Relaxed structures from a DFT study of interstitial H near the interface of amorphous Al2O3 on ZnO(11-20)

They can include metastable forms and reference structures, such as a clean host or a free molecule. Learned potentials proposed many of the starting structures, and made any amorphous part.

A periodic cell (Al50HO139Zn64, net moment 1 μB), relaxed in r2SCAN:
254
Lattice="11.2082 0 0 0 10.4233 0 0 0 24.4161" pbc="T T T"
Zn 7.526 2.728 0.262
O 3.937 7.182 0.513
O 9.685 1.761 0.598
O 7.545 4.665 0.646
Zn 3.822 5.184 0.626
O 7.561 10.085 0.586
Zn 9.554 10.231 0.613
O 3.785 2.102 0.848
Zn 1.869 2.645 0.809
O 1.864 4.639 0.758
Zn 1.99 7.933 0.789
Zn 7.632 7.976 0.832
O 1.99 9.837 0.793
Zn 3.734 0.095 0.946
O 9.466 7.309 0.852
Zn 9.301 5.281 0.972
O 6.737 2.117 2.167
Zn 6.643 5.228 2.232
Zn 6.732 0.159 2.304
Zn 10.352 2.538 2.273
O 4.736 4.667 2.278
O 6.68 7.224 2.348
Zn 4.825 7.827 2.261
O 4.883 9.817 2.329
O 1.043 1.98 2.394
Zn 4.889 2.703 2.401
O 10.409 4.536 2.374
O 1.124 7.197 2.436
Zn 10.481 7.837 2.449
O 10.385 9.79 2.351
Zn 1.037 10.415 2.357
Zn 1.036 5.245 2.481
O 3.913 1.974 3.939
O 9.476 1.973 3.935
Zn 7.619 2.636 3.851
O 7.586 4.609 3.893
O 3.909 7.214 3.898
O 7.615 9.803 3.888
Zn 2.035 2.577 3.992
O 2.03 4.557 4.004
Zn 3.879 5.238 3.953
Zn 9.461 5.177 4.008
O 9.484 7.157 4
Zn 2.048 7.845 4.036
Zn 7.621 7.818 3.964
O 2.034 9.815 3.98
Zn 3.91 10.414 3.959
Zn 9.481 10.419 3.976
O 6.719 1.96 5.499
O 4.825 4.566 5.547
Zn 6.696 5.19 5.535
Zn 4.837 7.794 5.544
Zn 6.716 10.403 5.537
O 1.1 1.949 5.607
Zn 4.851 2.587 5.561
Zn 10.436 2.562 5.552
O 10.437 4.54 5.591
Zn 1.093 5.174 5.626
O 1.1 7.154 5.624
O 6.699 7.167 5.582
Zn 10.438 7.781 5.599
O 4.85 9.769 5.555
O 10.432 9.76 5.581
Zn 1.091 10.396 5.6
Zn 7.663 2.544 7.121
O 7.648 4.523 7.134
O 7.655 9.74 7.147
O 3.921 1.933 7.171
O 9.531 1.915 7.194
Zn 2.051 2.555 7.217
O 2.042 4.534 7.232
Zn 9.517 5.138 7.222
Zn 3.906 5.165 7.176
O 3.908 7.143 7.169
O 9.506 7.119 7.213
Zn 2.04 7.767 7.236
Zn 7.644 7.766 7.19
O 2.039 9.744 7.207
Zn 3.906 10.377 7.161
Zn 9.522 10.359 7.224
Zn 6.722 5.142 8.737
O 6.757 1.898 8.771
Zn 4.894 2.547 8.757
Zn 10.485 2.512 8.794
O 4.853 4.525 8.799
O 10.462 4.49 8.842
O 6.729 7.12 8.844
Zn 10.459 7.738 8.787
Zn 4.863 7.758 8.764
O 4.864 9.73 8.764
Zn 6.736 10.341 8.773
Zn 1.106 10.367 8.816
O 1.153 1.923 8.872
Zn 1.119 5.125 8.856
O 1.116 7.111 8.881
O 10.454 9.712 8.862
Zn 7.733 2.497 10.34
O 7.676 4.478 10.323
Zn 3.901 10.375 10.336
O 3.99 1.931 10.393
Zn 3.913 5.121 10.399
O 9.543 7.042 10.435
O 3.946 7.102 10.399
Zn 7.686 7.721 10.423
Zn 2.103 7.753 10.431
O 2.042 9.713 10.417
O 7.705 9.683 10.367
O 9.603 1.855 10.461
Zn 2.12 2.536 10.471
O 2.039 4.529 10.501
Zn 9.554 5.039 10.484
Zn 9.573 10.292 10.529
Zn 10.595 7.706 11.873
O 4.932 9.744 11.909
O 6.812 1.849 12.042
Zn 10.653 2.394 12.015
Zn 4.894 2.484 12.043
Zn 6.788 5.04 11.967
Zn 4.829 7.756 12.007
Zn 6.824 10.246 12.042
O 10.524 4.389 12.137
O 4.892 4.502 12.074
Zn 1.224 10.273 12.143
O 1.324 1.815 12.17
Zn 1.177 5.096 12.208
O 6.667 7.035 12.211
O 10.53 9.622 12.22
O 1.236 7.159 12.268
O 8.022 4.165 13.162
O 8.078 9.233 13.185
O 2.678 9.433 13.225
O 9.154 6.565 13.293
O 9.313 1.536 13.438
O 3.76 1.625 13.397
Al 7.77 2.464 13.427
O 2.46 4.199 13.424
O 3.768 6.791 13.413
Al 4.18 10.335 13.495
Al 4.02 5.029 13.572
Al 7.632 7.595 13.575
Al 2.316 7.78 13.599
Al 9.676 4.801 13.716
Al 2.198 2.413 13.775
H 9.642 7.2 13.937
Al 9.598 9.931 13.897
O 0.575 2.873 14.395
O 0.169 5.58 14.439
O 5.573 9.966 14.438
O 11.096 0.234 14.634
O 6.81 2.008 14.829
O 10.009 8.224 14.84
Al 10.399 1.934 14.868
O 4.922 4.264 14.868
O 9.519 3.695 15.135
O 1.456 8.151 15.165
Al 1.271 4.338 15.344
O 7.486 7.328 15.338
Al 6.807 0.272 15.382
Al 0.1 7.059 15.376
O 8.57 10.326 15.508
O 2.438 0.42 15.724
Al 1.02 9.892 15.745
O 2.528 3.013 15.796
O 2.704 5.574 15.751
Al 6.175 3.234 15.96
Al 3.786 4.187 16.272
O 6.882 4.866 16.273
O 4.96 7.738 16.331
Al 8.951 7.757 16.302
Al 6.256 6.514 16.465
O 10.134 1.786 16.627
O 10.287 6.647 16.735
Al 9.971 3.541 16.846
Al 3.178 1.541 16.877
O 4.67 2.719 16.943
O 0.361 4.351 16.937
Al 3.416 6.778 16.99
O 6.341 0.099 17.064
Al 9.442 0.153 17.105
O 11.096 9.705 17.219
O 7.302 2.759 17.363
O 4.567 5.421 17.47
Al 5.021 9.152 17.623
O 1.683 6.845 17.75
O 8.702 8.799 17.679
O 3.937 0.096 17.863
Al 7.439 4.581 17.937
O 7.211 6.603 18.002
Al 0.157 5.904 18.078
Al 7.027 1.278 18.243
O 9.206 4.446 18.191
O 2.147 1.627 18.436
O 3.851 7.923 18.405
O 8.67 0.731 18.634
O 2.777 4.188 18.855
Al 7.578 8.108 18.884
Al 11.097 9.031 18.894
Al 4.504 4.523 19.044
Al 1.322 3.07 19.114
O 6.13 9.122 19.139
Al 2.828 0.171 19.21
O 6.261 4.19 19.241
O 10.667 7.314 19.186
Al 2.346 7.685 19.17
O 1.625 9.277 19.32
O 10.858 2.404 19.374
O 0.397 4.76 19.478
Al 9.96 3.957 19.799
O 6.275 1.495 19.919
Al 9.679 1.269 20.104
O 10.378 9.96 20.211
O 8.63 2.78 20.32
Al 6.96 3.151 20.543
O 2.178 6.668 20.504
O 8.13 7.752 20.504
Al 5.717 10.276 20.452
Al 2.308 4.83 20.682
Al 9.764 6.977 20.712
O 3.913 10.323 20.662
O 4.18 4.761 20.785
O 1.79 3.048 20.874
O 9.458 5.239 20.943
O 6.863 4.402 21.82
O 11.033 7.663 21.793
O 6.641 9.674 21.834
O 1.381 0.184 22.034
O 10.143 1.192 21.979
Al 10.881 9.943 21.979
Al 5.271 5.104 22.115
O 5.451 6.865 22.144
Al 7.095 7.809 22.126
Al 1.65 1.99 22.219
Al 1.598 7.112 22.168
O 1.81 5.287 22.372
Al 3.135 10.132 22.354
O 2.928 8.293 22.539
Al 8.636 4.957 22.558
O 3.301 1.593 22.728
O 8.497 6.828 22.77
O 8.773 3.296 23.105
Al 10.118 2.283 23.383
Al 4.576 7.944 23.415
O 0.671 2.801 23.498
O 4.608 4.191 23.502
O 10.168 9.248 23.463
O 6.124 1.598 23.613
O 10.286 5.332 23.616
Al 10.23 7.389 23.582
O 4.517 9.828 23.576
Al 6.359 10.189 23.607
Al 4.554 2.415 23.677
Al 0.83 5.084 23.786
O 6.393 8.268 23.808
O 0.872 6.998 23.932

A periodic cell (Al50HO139Zn64, charge -1), relaxed in r2SCAN:
254
Lattice="11.2082 0 0 0 10.4233 0 0 0 24.4161" pbc="T T T"
Zn 7.54 2.751 0.274
O 3.937 7.205 0.508
O 9.707 1.779 0.595
O 7.561 4.699 0.616
Zn 3.827 5.21 0.642
O 7.584 10.112 0.569
Zn 9.577 10.247 0.6
O 1.999 9.862 0.728
Zn 1.898 2.671 0.819
O 1.877 4.653 0.754
O 9.484 7.326 0.847
Zn 1.993 7.952 0.78
Zn 7.652 8 0.835
O 3.807 2.114 0.852
Zn 3.74 0.109 0.957
Zn 9.315 5.307 0.985
O 6.773 2.135 2.143
Zn 6.672 5.242 2.227
Zn 6.767 0.176 2.302
Zn 10.386 2.55 2.272
O 4.767 4.679 2.267
O 6.709 7.235 2.344
Zn 4.854 7.837 2.262
O 4.921 9.827 2.297
O 10.421 9.799 2.317
Zn 1.071 10.421 2.328
O 1.073 1.984 2.385
Zn 4.925 2.719 2.403
O 10.44 4.547 2.356
O 1.155 7.211 2.424
Zn 10.51 7.848 2.447
Zn 1.062 5.261 2.489
Zn 7.659 2.642 3.845
O 3.96 1.974 3.931
O 9.514 1.975 3.923
O 7.624 4.613 3.871
O 3.954 7.215 3.896
O 2.091 9.815 3.923
O 7.663 9.804 3.857
Zn 2.081 2.578 3.983
O 2.074 4.556 3.985
Zn 3.922 5.24 3.96
Zn 9.5 5.178 4.008
O 9.525 7.157 3.991
Zn 2.094 7.846 4.028
Zn 7.662 7.819 3.964
Zn 3.965 10.414 3.951
Zn 9.527 10.422 3.953
O 6.771 1.954 5.485
Zn 10.49 2.557 5.539
O 4.876 4.558 5.54
Zn 6.747 5.184 5.532
O 10.506 9.746 5.523
O 4.92 9.756 5.522
Zn 6.781 10.397 5.524
O 1.152 1.94 5.591
Zn 4.903 2.58 5.559
O 10.491 4.534 5.572
Zn 1.149 5.163 5.624
O 1.158 7.141 5.608
O 6.756 7.16 5.58
Zn 4.892 7.782 5.55
Zn 10.496 7.767 5.594
Zn 1.159 10.388 5.557
Zn 7.725 2.536 7.108
O 7.707 4.514 7.124
O 2.128 9.723 7.137
O 7.748 9.726 7.11
Zn 3.991 10.359 7.14
O 3.982 1.915 7.168
O 9.593 1.904 7.18
Zn 2.111 2.535 7.204
O 2.103 4.512 7.221
Zn 3.965 5.15 7.181
Zn 9.578 5.129 7.211
O 3.978 7.126 7.18
O 9.579 7.107 7.212
Zn 2.107 7.748 7.22
Zn 7.716 7.751 7.188
Zn 9.611 10.349 7.164
Zn 4.96 2.538 8.748
Zn 6.784 5.136 8.728
O 4.996 9.699 8.707
Zn 1.214 10.344 8.749
Zn 6.849 10.334 8.736
O 6.822 1.888 8.76
Zn 10.55 2.507 8.776
O 4.914 4.513 8.807
O 10.524 4.482 8.832
Zn 1.186 5.105 8.849
O 6.815 7.11 8.849
Zn 4.944 7.727 8.778
Zn 10.538 7.707 8.8
O 10.563 9.687 8.781
O 1.214 1.897 8.866
O 1.199 7.086 8.867
Zn 7.774 2.507 10.336
O 7.714 4.481 10.334
O 2.269 9.647 10.259
Zn 4.106 10.357 10.289
O 4.055 1.91 10.392
O 9.649 1.856 10.448
Zn 2.187 2.533 10.447
Zn 3.991 5.113 10.416
Zn 2.209 7.681 10.416
Zn 7.749 7.708 10.447
O 7.787 9.68 10.362
Zn 9.63 10.318 10.364
O 2.114 4.513 10.503
Zn 9.597 5.038 10.457
O 9.61 7.044 10.452
O 4.082 7.088 10.455
O 10.863 9.598 11.893
O 5.035 9.725 11.935
Zn 1.593 10.309 11.922
O 6.831 1.873 12.032
Zn 10.687 2.373 12.012
Zn 6.832 5.099 11.964
Zn 10.598 7.568 11.999
Zn 6.926 10.264 12.029
Zn 4.915 2.491 12.051
O 10.551 4.358 12.108
O 4.939 4.51 12.13
Zn 4.952 7.717 12.099
O 1.369 1.794 12.162
Zn 1.216 5.049 12.198
O 1.293 7.106 12.197
O 6.854 7.07 12.276
H 10.75 10.065 12.742
O 8.042 4.236 13.193
O 8.175 9.27 13.205
O 2.736 9.378 13.226
O 3.779 1.593 13.393
Al 7.734 2.535 13.428
O 3.764 6.788 13.449
O 9.238 1.584 13.469
O 2.486 4.173 13.462
O 9.47 6.643 13.462
Al 4.223 10.306 13.475
Al 4.03 5.037 13.604
Al 2.259 7.738 13.59
Al 9.737 4.82 13.69
Al 7.915 7.559 13.653
Al 2.216 2.363 13.82
O 0.579 2.836 14.376
O 0.227 5.515 14.401
Al 9.274 9.958 14.373
O 10.925 0.193 14.548
O 5.533 9.986 14.522
Al 10.362 1.978 14.845
O 6.683 2.091 14.784
O 4.92 4.323 14.942
Al 10.832 7.063 15.042
O 1.115 8.124 14.956
O 9.539 3.717 15.132
O 9.668 8.428 15.2
Al 1.309 4.37 15.296
O 7.408 7.23 15.312
Al 6.629 0.42 15.489
O 2.266 0.453 15.637
O 8.374 0.181 15.724
Al 0.885 9.837 15.668
O 2.531 3.003 15.774
O 2.721 5.573 15.8
Al 6.088 3.269 15.953
Al 3.75 4.191 16.333
O 6.871 4.839 16.422
O 4.884 7.74 16.37
Al 6.207 6.507 16.477
O 10.184 1.825 16.631
Al 8.734 7.606 16.584
O 10.197 6.538 16.655
Al 3.071 1.51 16.837
Al 10.066 3.584 16.81
O 0.438 4.355 16.922
O 4.618 2.709 16.969
Al 3.41 6.776 17.042
O 6.206 0.074 17.149
Al 9.455 0.235 17.204
O 11.128 9.818 17.232
O 7.208 2.598 17.321
O 4.604 5.442 17.509
Al 4.957 9.132 17.671
O 3.78 0.025 17.793
O 1.702 6.905 17.752
O 7.335 6.973 17.816
O 8.858 8.924 17.823
Al 7.468 4.239 17.936
Al 0.182 5.947 17.976
O 9.195 4.35 18.168
Al 6.949 1.199 18.324
O 2.115 1.663 18.432
O 3.878 7.895 18.518
O 8.628 0.8 18.707
O 2.798 4.221 18.856
Al 7.608 8.31 18.948
Al 11.028 9.048 18.852
Al 1.311 3.122 19.104
Al 4.53 4.531 19.06
O 10.658 7.313 19.138
Al 2.754 0.184 19.203
Al 2.323 7.713 19.2
O 6.106 9.219 19.211
O 6.295 4.172 19.259
O 1.569 9.284 19.349
O 10.865 2.416 19.432
O 0.37 4.788 19.408
Al 9.968 3.978 19.797
O 6.234 1.53 19.996
Al 9.669 1.301 20.153
O 10.354 9.976 20.216
O 8.621 2.818 20.343
O 2.162 6.668 20.515
O 8.134 7.783 20.526
Al 5.661 10.322 20.538
Al 6.959 3.162 20.621
Al 2.349 4.852 20.7
Al 9.777 6.986 20.675
O 3.86 10.364 20.661
O 4.213 4.776 20.794
O 1.799 3.094 20.865
O 9.453 5.259 20.939
O 6.864 4.445 21.848
O 11.029 7.656 21.777
O 6.645 9.701 21.86
O 1.362 0.231 22.033
O 10.121 1.205 21.997
Al 10.874 9.962 21.971
Al 5.275 5.14 22.145
O 5.446 6.899 22.15
Al 1.649 2.036 22.212
Al 1.592 7.12 22.177
Al 7.097 7.831 22.151
O 1.842 5.297 22.388
Al 3.102 10.16 22.373
O 2.914 8.318 22.535
Al 8.641 4.984 22.579
O 3.291 1.629 22.734
O 8.484 6.842 22.793
O 8.765 3.309 23.094
Al 10.118 2.311 23.387
Al 4.569 7.976 23.419
O 10.174 9.253 23.447
O 0.664 2.858 23.48
O 4.607 4.213 23.509
O 6.125 1.623 23.592
O 10.289 5.342 23.604
Al 10.232 7.396 23.573
O 4.514 9.856 23.557
Al 6.361 10.213 23.624
Al 4.557 2.437 23.681
Al 0.833 5.073 23.781
O 6.383 8.292 23.828
O 0.87 7.005 23.925

A periodic cell (Al50HO139Zn64, charge +1), relaxed in r2SCAN:
254
Lattice="11.2082 0 0 0 10.4233 0 0 0 24.4161" pbc="T T T"
Zn 7.52 2.722 0.258
O 3.938 7.178 0.521
O 9.691 1.753 0.602
Zn 3.824 5.178 0.623
O 7.562 10.074 0.597
Zn 9.555 10.223 0.61
O 7.546 4.641 0.686
Zn 1.865 2.635 0.806
O 1.865 4.633 0.763
Zn 1.987 7.926 0.784
Zn 7.632 7.959 0.828
O 1.995 9.827 0.818
Zn 3.739 0.089 0.94
O 3.782 2.097 0.854
O 9.465 7.297 0.855
Zn 9.305 5.266 0.959
O 6.728 2.105 2.19
Zn 6.637 5.225 2.248
Zn 6.73 0.149 2.306
Zn 10.347 2.536 2.271
O 4.73 4.665 2.288
Zn 4.822 7.824 2.256
O 4.878 9.814 2.341
O 1.04 1.98 2.402
Zn 4.884 2.699 2.4
O 10.408 4.533 2.384
O 1.12 7.194 2.445
O 6.678 7.222 2.359
Zn 10.478 7.832 2.443
O 10.382 9.787 2.362
Zn 1.031 10.415 2.363
Zn 1.036 5.242 2.476
O 9.475 1.976 3.945
Zn 7.616 2.638 3.855
O 7.584 4.61 3.914
O 3.907 7.218 3.907
O 7.612 9.806 3.904
O 3.908 1.979 3.951
Zn 2.03 2.582 3.991
O 2.025 4.562 4.013
Zn 3.872 5.242 3.953
Zn 9.458 5.181 4.004
O 9.482 7.162 4.009
Zn 2.044 7.85 4.033
Zn 7.619 7.821 3.966
O 2.029 9.819 3.996
Zn 3.905 10.418 3.957
Zn 9.478 10.422 3.976
O 6.716 1.969 5.514
Zn 6.691 5.2 5.542
Zn 4.835 7.805 5.543
Zn 6.71 10.412 5.542
O 1.097 1.96 5.616
Zn 4.849 2.596 5.561
Zn 10.434 2.572 5.553
O 4.82 4.576 5.556
O 10.433 4.551 5.599
Zn 1.087 5.185 5.625
O 1.098 7.165 5.633
O 6.696 7.178 5.593
Zn 10.436 7.791 5.599
O 4.844 9.779 5.562
O 10.427 9.771 5.593
Zn 1.085 10.407 5.604
Zn 7.663 2.558 7.128
O 7.644 4.537 7.143
O 3.919 1.946 7.176
O 9.53 1.928 7.201
Zn 2.05 2.569 7.221
O 2.037 4.548 7.234
Zn 3.9 5.178 7.178
Zn 9.512 5.152 7.225
O 9.504 7.133 7.219
O 3.905 7.156 7.173
Zn 2.038 7.781 7.24
Zn 7.643 7.78 7.195
O 2.033 9.757 7.215
O 7.65 9.754 7.157
Zn 3.9 10.391 7.163
Zn 9.515 10.373 7.23
Zn 6.718 5.156 8.745
O 6.757 1.911 8.775
Zn 10.485 2.524 8.801
Zn 4.894 2.559 8.762
O 4.85 4.538 8.797
O 10.458 4.503 8.842
O 6.727 7.134 8.848
Zn 4.861 7.772 8.768
Zn 10.457 7.752 8.795
O 4.859 9.743 8.763
Zn 1.1 10.381 8.824
Zn 6.731 10.354 8.784
O 1.153 1.935 8.874
Zn 1.114 5.136 8.86
O 1.113 7.123 8.882
O 10.448 9.726 8.866
Zn 7.735 2.502 10.349
O 7.674 4.485 10.319
Zn 3.895 10.384 10.341
O 3.99 1.939 10.389
Zn 3.91 5.127 10.404
O 3.942 7.108 10.391
O 9.539 7.05 10.43
Zn 7.683 7.735 10.434
Zn 2.098 7.761 10.44
O 2.039 9.72 10.413
O 7.701 9.696 10.37
O 9.606 1.862 10.461
Zn 2.119 2.541 10.485
O 2.038 4.534 10.493
Zn 9.55 5.046 10.49
Zn 9.57 10.297 10.544
Zn 10.575 7.691 11.897
O 4.931 9.742 11.895
O 6.814 1.855 12.038
Zn 10.656 2.396 12.029
Zn 4.895 2.486 12.05
Zn 6.789 5.041 11.973
Zn 4.824 7.758 12.007
O 10.527 4.396 12.127
O 4.894 4.505 12.064
Zn 6.819 10.249 12.063
O 1.324 1.81 12.166
Zn 1.18 5.092 12.213
O 6.67 7.038 12.195
O 10.532 9.615 12.213
Zn 1.221 10.271 12.154
O 1.231 7.158 12.253
O 8.031 4.168 13.151
O 8.088 9.225 13.17
O 2.682 9.421 13.209
O 9.165 6.574 13.281
O 9.316 1.539 13.426
O 3.761 1.618 13.386
Al 7.775 2.469 13.428
O 2.466 4.191 13.405
O 3.763 6.787 13.396
Al 4.18 10.329 13.49
Al 4.019 5.027 13.568
Al 7.633 7.591 13.57
Al 2.309 7.774 13.594
Al 9.684 4.803 13.715
Al 2.205 2.407 13.796
Al 9.596 9.924 13.904
H 9.636 7.21 13.951
O 0.569 2.876 14.381
O 0.172 5.585 14.432
O 5.595 9.965 14.405
O 11.099 0.229 14.621
O 6.807 2.009 14.82
O 9.995 8.214 14.849
Al 10.399 1.93 14.863
O 4.926 4.263 14.858
O 9.519 3.693 15.13
O 1.45 8.151 15.153
Al 1.268 4.338 15.34
O 7.479 7.312 15.324
Al 6.809 0.273 15.377
Al 0.097 7.059 15.383
O 8.572 10.338 15.494
O 2.443 0.427 15.694
O 2.706 5.57 15.74
Al 1.023 9.894 15.741
O 2.532 3.008 15.768
Al 6.175 3.228 15.958
Al 3.788 4.183 16.262
O 6.885 4.857 16.268
O 4.956 7.736 16.321
Al 8.933 7.72 16.317
Al 6.247 6.503 16.46
O 10.14 1.781 16.62
O 10.284 6.628 16.735
Al 9.978 3.535 16.842
Al 3.183 1.532 16.867
O 4.666 2.712 16.929
O 0.368 4.345 16.931
Al 3.418 6.775 16.986
O 6.339 0.092 17.055
Al 9.445 0.144 17.099
O 11.105 9.705 17.213
O 7.3 2.749 17.359
O 4.575 5.418 17.457
Al 5.023 9.143 17.622
O 1.687 6.844 17.741
O 8.707 8.802 17.667
O 3.93 0.082 17.847
Al 7.447 4.568 17.929
O 7.234 6.613 17.976
Al 0.165 5.898 18.077
Al 7.029 1.267 18.239
O 9.21 4.435 18.186
O 2.152 1.624 18.424
O 3.86 7.91 18.407
O 8.675 0.727 18.629
O 2.784 4.187 18.847
Al 7.586 8.112 18.881
Al 11.106 9.033 18.891
Al 4.509 4.525 19.04
Al 1.328 3.066 19.11
O 6.136 9.123 19.135
Al 2.832 0.169 19.204
O 6.268 4.193 19.234
O 10.675 7.315 19.178
Al 2.351 7.68 19.168
O 1.632 9.274 19.317
O 10.864 2.398 19.371
O 0.402 4.754 19.474
Al 9.966 3.95 19.794
O 6.278 1.492 19.915
Al 9.683 1.265 20.1
O 10.382 9.956 20.211
O 8.636 2.776 20.321
Al 6.963 3.147 20.534
O 2.178 6.662 20.501
O 8.135 7.746 20.502
Al 5.722 10.273 20.453
Al 2.315 4.825 20.68
Al 9.773 6.974 20.701
O 3.917 10.322 20.658
O 4.186 4.755 20.782
O 1.797 3.043 20.87
O 9.463 5.236 20.935
O 6.866 4.394 21.817
O 11.033 7.652 21.795
O 6.64 9.668 21.838
O 1.383 0.18 22.039
O 10.144 1.189 21.982
Al 10.882 9.94 21.981
Al 5.274 5.097 22.114
O 5.452 6.858 22.149
Al 7.095 7.801 22.125
Al 1.652 1.987 22.216
Al 1.601 7.106 22.166
Al 3.138 10.127 22.349
O 1.82 5.281 22.373
Al 8.638 4.951 22.541
O 2.929 8.287 22.543
O 3.303 1.589 22.732
O 8.491 6.815 22.776
O 8.773 3.299 23.117
Al 10.118 2.28 23.384
Al 4.575 7.937 23.416
O 0.675 2.8 23.5
O 4.614 4.186 23.507
O 10.171 9.239 23.466
O 6.125 1.589 23.632
O 10.291 5.327 23.614
Al 10.231 7.378 23.578
O 4.517 9.823 23.58
Al 6.361 10.18 23.611
Al 4.554 2.41 23.68
Al 0.835 5.073 23.782
O 6.391 8.262 23.812
O 0.874 6.989 23.934
